r2SCAN meta-GGA predicts that the Ru(0001)/bcc Ta(110) CSL heterointerface containing Zr (one solute per 0.76 nm² of interface, lattice-matched at 6:5 surface cells with a 19.5° twist, mismatch strain of 0.2% and -1.8% taken up by Ta) (remark: not checked against measurements; an idealized interface, with no sites tried inside the Ta; the conductor would break within itself first) has a segregation energy E_seg^surf for the Ta free surface exposed by fracture, measured from a substitutional bulk Ru site (< 0 if bound) of 0.76 eV. r2SCAN meta-GGA predicts that palladium at the coincidence-lattice interface between Ru(0001) and the O-terminated (0001) face of α-quartz SiO2 (areal solute density 1/0.82 nm⁻², commensurate 13:4 surface cells, θ = 13.9°, ε(SiO2) = -0.9%, -0.9%) (remark: not checked against measurements; an idealized interface, with no sites tried inside the SiO2; the fracture surfaces are metastable; the bare oxygen-rich face may have a lower form) has a ΔE_seg^s, bulk Ru substitutional site → Ru fracture surface (negative if segregation is favored) of -0.95 eV.